Simulation summary

[transition-state theory with Eckart tunneling on PW6B95-D3(BJ)//ωB97X-D3(BJ) (ωB97X-V for some structures)] MoBr4 + CH3CH2I → Mo(C2H5)Br4I (gas phase, oxidative addition) (remark: the same calculation in ωB97M-V missed its lab check on rates; spin-contaminated; needs a change of spin, so may be far slower; may be far slower at low pressure; a path in another spin may be far faster; backside and radical paths weren't searched): log10(k_∞/cm³ molecule⁻¹ s⁻¹) at 100 °C on the singlet surface = -34.8, log10(k_∞/cm³ molecule⁻¹ s⁻¹) at 200 °C on the singlet surface = -30.6, log10(k_∞/cm³ molecule⁻¹ s⁻¹) at 300 °C on the singlet surface = -27.8, log10(k_∞/cm³ molecule⁻¹ s⁻¹) at 400 °C on the singlet surface = -25.9
[LAK on r²SCAN geometries] a-In–Ga–Zn–O with cation ratio In:Ga:Zn = 2:1:3, In atom (with a share of the trapped electrons; neighbours O at 2.13, 2.19, 2.23 and 2.29 Å; nearest metal In at 3.00 Å; 3.57 Å from the defect) at interstitial H (charge -1; as a hydroxyl; nearest metals Zn at 2.3 Å, Zn at 2.4 Å, Ga at 2.7 Å, Zn at 2.9 Å and Ga at 3.0 Å) (remark: such values missed their lab check, which had only other elements; a learned potential made the glass; it may ionize in a larger cell; metals trap two of the electrons, and in HSE06 such forms are almost never as stable as charge +1; the sign means little, as η is near 1): ¹¹⁵In NQCC (C_Q) = -183 MHz, quadrupole asymmetry parameter η = 0.82
[binary-encounter-Bethe (BEB) theory on G0W0 levels//ωB97X-D3(BJ)] gaseous Si(CF3)Cl3, name: trichloro(trifluoromethyl)silane (remark: not checked against measurements): electron energy at the peak of the ionisation cross section = 85 eV
[r²SCAN] an O vacancy holding one H in amorphous In-Hf-Zn oxide (In:Hf:Zn = 3:1:2), mean over sites (remark: a learned potential made the glass; not checked against measurements; the RPA puts such levels lower in energy; some of its traps are shallow in r2SCAN, and may ionise in a larger cell; at some sites another trap is over 1 eV lower): transition level (+1/-1) below E_c = -0.61 eV, CTL (+1/-1) depth from the CBM, including any downhill hop at each charge = -0.73 eV
[r²SCAN] α-quartz GeO2 in P3121, Al on Ge's site next to Si on Ge's site, charge -1, atom: O with 1 Si at 1.59 Å and 1 Al at 1.74 Å, 1.6 Å from the defect: ground-state Bader charge of O = -1.62 e, Bader charge difference Δq of O (defective minus pristine crystal) = -0.36 e
[r²SCAN+rVV10] Al dangling bond (backed by three N) near the interface of Si3N4 on the polar faces of Al0.25Ga0.75N, 0.7 Å into the Al0.25Ga0.75N from interface 1, the metal face, (0001), of Al0.25Ga0.75N against Si3N4, total charge 0, reaction: Al-H + HF → Al-F + H2 (remark: one path at one site in one model; not checked against measurements): asymptotic reaction energy (separated reactants to separated products) = -2.02 eV
[one-shot HSE06 on r²SCAN+rVV10 orbitals and geometries] a free-standing (001) film of 6 cation layers cut from α-PbO2-type (Pbcn) TiO2, indexed on a 4.5 × 5.5 × 4.9 Å cell, 2×1 cell, with 3 H2O taken up on each face per 50 Å² cell (remark: not checked against measurements; these methods wrongly put other TiO2 phases below rutile): total energy minus the energies of bulk rutile (P42/mnm) and isolated H2O at 0 K = 15.4 meV per cation, parent-crystal energy referenced to the bulk P42/mnm rutile phase = -8.7 meV per cation
[r²SCAN-D4//ωB97X-D3(BJ)] gas-phase protolysis Ni(CH2CHCH2)Cp + HBr → NiCpBr + CH3CHCH2 (remark: the same calculation in ωB97M-V missed its lab check on activation energies): enthalpy of activation at 298 K (triplet pathway, from separated reactants) = 79.2 kJ/mol
[HSE06] W-on-Ga substitutional defect near the amorphous HfO2/amorphous InGa3Zn2O8 heterointerface, 0.9 Å into the amorphous InGa3Zn2O8 from interface 2, at a site bonded to 4 O, Fermi level at the VBM of amorphous InGa3Zn2O8, against bcc W and α-Ga (remark: one site in one model; includes a wider rearrangement of the stack; not converged with the cell's size; a hybrid's energy for a metal is a doubtful reference; not checked against measurements): defect formation energy in charge state +3 = -7.09 eV
[HSE06 ΔSCF on r²SCAN+rVV10 geometries] GaN(0001) with three OH and one H2O per four outermost Ga atoms, one on each, surface Ga atom (bonded to 3 N, and to 2 F of the adsorbate; 1.8 Å below the adsorbate-free surface's top heavy atom) beside reacted MoF6 (turned into F6MoO (with O from the slab, on Ga)), surface coverage 0.95 nm⁻² (remark: its lab check passed, but had no case like this; the slab has an unscreened polarization field; the surface is metastable, as it has a lower form; the slab's own field lowers the top's lines by roughly 0.2 eV against the substrate's; its calibration, in a metal, may not carry over; other products may be lower): Ga 2p3/2 BE (vs. E_vac of the adsorbate-free surface, one-point calibration to experiment) = 1122.86 eV
[r²SCAN-D4/SMD//B3LYP-D4] the aqueous cleavage of the Si-N bond of SiF3-N(SiH3)2 (a cluster model of silicon nitride) by HF2⁻, 4 further explicit waters, etchant at 1 mol/L, associative path (remark: this method missed its lab check; the change with temperature is unreliable; ωB97M-V's Si-N barriers are far below those from measured etch rates): log10 k (Eyring, per bond, k in s⁻¹, 80 °C, 1 M etchant) = 7.7
[r²SCAN+rVV10] perovskite BaTiO3 with 1 Ca substituting for Ti and 1 O vacancy per 8 formula units, lowest-energy configuration found, zero stress, space group P1 (remark: not checked against measurements; functionals give different space groups): largest titanium shift from the ideal position = 0.34 Å, largest calcium shift from the ideal position = 0.08 Å
[HSE06] interstitial Cl in amorphous In-Zn oxide (In:Zn = 1:3), at a site where it rests at charge -1 as a chloride ion, with Cl bonded to Zn at 2.43 Å, Zn at 2.71 Å, Zn at 2.72 Å, In at 2.79 Å, Fermi level at the conduction band minimum, against ½Cl2 (remark: a learned potential made the glass; not checked against measurements; one site in one model; includes a lasting rearrangement of the glass): formation energy in charge state -1 = -0.17 eV
[PBEsol] hydroxylated (101) face of α-cristobalite SiO2 with 4.9 OH nm⁻² present as single silanols, band of the umbrella of CH3 bonded to O (one mode per cell) at the reacting site after the step O-H* + Hf(MeCp)2Me(OMe) → O-Hf(MeCp)Me(OMe)* + MeCpH, lateral cell size 1.6 nm² (remark: not checked against measurements; the product may have lower forms): IR intensity per cell with the field normal to the surface = 0.3 km/mol
[r²SCAN on r²SCAN+rVV10 geometries] Si(100)-2×1 surface saturated with H–Si–Si–OH dimers, all oriented the same way within a row, surface O atom (bonded to H and Si, and to Al of the adsorbate; donating an H bond to O; level with the adsorbate-free surface's top heavy atom) beside intact adsorbed AlMeCl2, surface coverage 0.85 nm⁻² (remark: the surface is metastable, as it has a lower form): ground-state Bader charge of O = -1.61 e, Q_Bader of O (final state, incl. core-hole charge) = -0.98 e
[r²SCAN ΔSCF] reduced-density amorphous InGaZnO4 (ρ = 4.75 g cm⁻³), In atom (with a share of the trapped electrons; neighbours O at 2.14, 2.16 and 2.18 Å; nearest metal In at 2.96 Å; 3.56 Å from the defect) at interstitial H (charge -1; as a hydroxyl; nearest metals In at 2.5 Å, Zn at 2.7 Å, Zn at 2.7 Å, In at 3.6 Å and Ga at 3.6 Å) (remark: not checked against measurements; a learned potential made the glass; metals trap two of the electrons, and in HSE06 such forms are almost never as stable as charge +1; without the cell's charged background, about 0.2 eV higher per unit of positive charge): ΔBE(In 3d) relative to the In mean in the defect-free film = -0.38 eV
[DD-PBE0 on HSE06 geometries] α-Al2O3, substitutional La on the Al site complexed with Cu in an interstitial position (La(Al)–Cu(i)), charge 0, spin 1/2, about C1 symmetry, nucleus: Al with 5 O at 1.81 to 1.99 Å and 1 Cu at 2.17 Å, 2.17 Å from the atom with the most spin (remark: this charge is never the stable one; the isotropic part lacks core polarization): isotropic hyperfine parameter a for ²⁷Al = 579 MHz, ²⁷Al dipolar hyperfine coupling b (A_∥ = a_iso + 2b) = 27.4 MHz
[harmonic transition-state theory on rev-vdW-DF2] the reaction RuO(C6H6)* → Ru(C6H6)* + O* on Ru(10-11) (remark: this method missed its lab check on barriers; an adsorbate's ring lies on the surface, and has nearly left its metal; close to its periodic image, so may depend on the cell's size): base-10 logarithm of the per-site reverse rate constant in s⁻¹ at 300 °C and unit coverages = 7.4
[CCSD(T)//ωB97X-D3(BJ)] gas-phase ion-pair formation e⁻ + CoCp(OH2) → CoCp⁻ + H2O⁺ + e⁻ (remark: not checked against measurements; some of this molecule's thresholds have a large triples correction; a structure keeps a stray imaginary mode): 0 K thermochemical threshold energy = 12.66 eV
[HSE06 on r²SCAN geometries] amorphous In-Zn oxide (In:Zn = 1:1), O atom (bonded to 1 In and 3 Zn; 3.21 Å from the defect) at an O vacancy (charge 0; the missing O was bonded to 3 In; nearest metals In at 2.0 Å, In at 2.3 Å, In at 2.6 Å, Zn at 3.2 Å and Zn at 3.3 Å) (remark: such values missed their lab check; a learned potential made the glass; it may ionize in a larger cell): ¹⁷O quadrupolar coupling constant C_Q = -1.87 MHz
[r²SCAN on HSE06 geometries] ordered Hf0.5Zr0.5O2 in Pc, substitutional Mg on the Hf site complexed with a vacant O site (Mg(Hf)–Va(O)), polar orthorhombic phase, Hf and Zr in alternate (001) planes, charge -1, spin 1/2, on the O site with 2 Hf and 1 Zr at a mean 2.11 Å, about C1 symmetry, nucleus: O with 1 Hf at 2.01 Å, 1 Zr at 2.10 Å and 1 Mg at 2.12 Å, 3.14 Å from the atom with the most spin (remark: in a test radical the isotropic part was over 25% off the all-electron value): isotropic ¹⁷O HFCC = -23.4 MHz, ¹⁷O dipolar hyperfine coupling T (A∥ = a_iso + 2T) = -3.36 MHz
[r²SCAN-D4/SMD//B3LYP-D4] wet-chemical oxidation of the Ge-Si bond in SiGe (GeH(OH)2-SiH3 cluster) by F⁻-containing aqueous H2O2, 3 extra explicit water molecules, etchant 1 M with components pre-complexed, non-lowest alternative, multi-step oxidation (remark: this method missed its lab check; rough, as a constrained structure stands in for a saddle; ωB97M-V's barriers for Ge and SiGe are far above those from measured etch rates): activation free energy at 25 °C (largest rise from the reactants or any earlier minimum) = 65.7 kJ/mol
[r²SCAN+rVV10//rev-vdW-DF2] adsorbed CHCHC on Si/Ti-terminated Ti5Si3(0001) (remark: the same calculation in rev-vdW-DF2 missed its lab check; run without spin, with rev-vdW-DF2's change with spin added; the program warned about an electronic state): energy of formation from CH4(g) and H2(g) = 2.37 eV
[HISS] silicon dangling bond with two Si neighbors and one O neighbor, near the interface between Si(001) and HfO2, 0.4 Å into the Si from interface 1, the upper (001) face of Si against HfO2, total charge 0, reaction: Si• + HF → Si-F + H (remark: one path at one site in one model; an end point may not be fully relaxed; not checked against measurements): asymptotic reaction energy (separated reactants to separated products) = -0.27 eV